Within rev-vdW-DF2, CH3CH2CHC on the mixed aluminum/ruthenium-terminated RuAl (110) surface is found to have a d_min(C–Ru), adsorbate C to surface Ru of 1.90 angstrom, a d_min(C–Al), adsorbate C to surface Al of 2.52 angstrom and a longest C-C bond length in the adsorbate of 1.53 angstrom.